Calculated properties

α-Al<sub>2</sub>O<sub>3</sub> (space group R-3c), La dopant on an Al site (LaAl), charge +1, spin 1/2, about C1 symmetry, nucleus: La with 10 O at 2.14 to 3.05 Å, part of the defect, 4.12 Å from the atom with the most spin by PBEsol on HSE06 geometries -> site spin magnetisation (Voronoi-cell integration) 0.041 electrons
cleavage of the CN–Cl bond in gas-phase ClCN, parent molecule: cyanogen chloride by PBE0-D3(BJ)//ωB97X-D3(BJ) (remark: not checked against measurements) -> bond dissociation energy at 0 K 4.59 eV
cubic (zinc blende) Al<sub>0.67</sub>Sc<sub>0.33</sub>N with compensating V<sub>cation</sub> and V_N at 4.17% and 4.17% of their respective sublattices, fully relaxed, single Al<sub>30</sub>Sc<sub>16</sub>N<sub>46</sub> SQS by GGA-PBEsol -> a-axis length 4.529 Å
a-SiO<sub>2</sub> with a surface OH coverage of 4.1 per nm², reaction O-[C4H12NSi]* + Ru(acac)3 → O-Ru(acac)2* + [C4H12NSi]acac (Ru(acac)3 = tris(acetylacetonato)ruthenium) at a full inhibitor layer of bis(dimethylamino)dimethylsilane (bound by SiMe2(NMe2)2 + H* → SiC4H12N* + C2H7N; 2.1 per nm²), 1.45 nm² surface unit cell by r2SCAN+rVV10 (remark: one patch of a glass that a learned potential made; the slab has a lower form) -> smaller reactive Si-O separation at the transition state 1.82 Å, d<sub>long</sub>(Si-O) of the reacting pairs at the TS 2.09 Å, minimum reacting Ru-O separation at the transition state among 3 2.01 Å, longest of 3 reacting Ru–O distances in the TS geometry 3.54 Å
MoO<sub>2</sub>Cl(OH)(H<sub>2</sub>O)<sub>2</sub>(aq) = MoO<sub>3</sub>Cl⁻ + 2 H<sub>2</sub>O + H⁺ by PBE0-D3(BJ)/SMD//B3LYP-D4 with no outer waters and a literature proton hydration energy (remark: the same calculation in ωB97M-V/SMD missed its lab check; the method's mean absolute error on like measurements is 4.1 log units) -> negative base-10 logarithm of the acid dissociation constant at 25 °C -4.1
bare Ru(0001) slab, reaction [C4H9S]* + HfCp(NMe2)3 → NMe2* + [C4H9S]Hf(C5H5)(NMe2)2 (HfCp(NMe2)3 = (cyclopentadienyl)tris(dimethylamido)hafnium) at a full inhibitor layer of butanethiol (bound by BuSH → C4H9S* + ½ H2; 5.7 per nm²), 1.57 nm² slab cell, gas phase at 10 Pa by transition-state theory on r2SCAN+rVV10 (remark: not checked against measurements; a structure isn't fully relaxed; a surface atom is drawn up, over an unknown barrier; an inhibitor lifts off the surface, over an unknown barrier; from a constrained structure, not a true saddle; the final products' energy is unknown; with estimated vibrations) -> log10 of the net rate per site in s⁻¹ at 150 °C, ignoring competing reactions -73.8, log10 of the net rate per site in s⁻¹ at 250 °C, ignoring competing reactions -61.0, log10 of the net rate per site in s⁻¹ at 350 °C, ignoring competing reactions -52.3
c-Si, vanadium interstitial defect, lowest-energy configuration for each charge state by HSE (remark: the spin is unsure; a charge isn't stable at this strain) -> change in defect formation energy at +2% biaxial strain in the (001) plane for charge state 0 -105 meV
gaseous Ta(CF3)F4, name: tetrafluoro(trifluoromethyl)tantalum by ωB97M-V//ωB97X-D3(BJ) -> ΔE<sub>relax</sub> (cation, neutral geometry → cation geometry) -2.19 eV, ΔE<sub>relax</sub> (anion, neutral geometry → anion geometry) -1.06 eV
wurtzite-structure GaN containing 16.7 at.% calcium and 8.33 at.% tantalum relative to total cations, fully relaxed, single Ga<sub>36</sub>Ca<sub>8</sub>Ta<sub>4</sub>N<sub>48</sub> SQS by LDA (remark: not checked against measurements) -> electromechanical coupling coefficient k_t² 4.5 %
3R-MoS<sub>2</sub>, As dopant on a Mo site (AsMo) by HSE -> nearest-neighbor As-S distance (charge state 0) 2.41 Å, As displacement from the ideal lattice site, charge state 0 0.04 Å, nearest-neighbor As-S distance (charge state -1) 2.41 Å, As displacement from the ideal lattice site, charge state -1 0.04 Å, nearest-neighbor As-S distance (charge state -2) 2.44 Å, As displacement from the ideal lattice site, charge state -2 0.05 Å
free-standing ZrO<sub>2</sub> slab (parent phase: polar orthorhombic Pca21, orientation: (001), cation layers: 2), polar c axis, 27 Å² surface cell with 2 H<sub>2</sub>O adsorbed per face and 1 H⁺ moved from the P+ face to the P− face by r2SCAN+rVV10 (remark: not checked against measurements) -> ratio of mid-film to bulk polar displacement along the bulk polar direction 105 %, magnitude of the in-plane relative cation–anion displacement in the middle of the slab 0.034 Å, cation off-centering with respect to the anion sublattice in the middle of the film, toward the positive face 0.303 Å
O vacancy in the near-interface region of amorphous Al<sub>2</sub>O<sub>3</sub> on (001)-oriented bixbyite In<sub>2</sub>O<sub>3</sub>, in the bixbyite In<sub>2</sub>O<sub>3</sub> region, d = 0.0 Å from interface 1 by HSE (remark: one site in one model; shallow levels aren't counted) -> ground-state defect charge q for ε<sub>F</sub> at the valence-band maximum of In<sub>2</sub>O<sub>3</sub> (bixbyite) 2 e, ground-state defect charge q for ε<sub>F</sub> at the conduction-band minimum of In<sub>2</sub>O<sub>3</sub> (bixbyite) 0.00 e